DFT results

HSE06 hybrid DFT predicts that the (N_{i}–Ti_{Hf}) defect complex in monoclinic hafnium oxide (charge +2, spin 1/2, about C1 symmetry, nucleus: Hf with 7 O at 2.06 to 2.28 Å and 1 N at 2.43 Å, 2.43 Å from the atom with the most spin) has a net spin on the atom (in its Voronoi cell) of -0.007 electrons, a net p spin on the atom (in its PAW sphere) of -0.001 electrons and a net d spin on the atom (in its PAW sphere) of -0.006 electrons.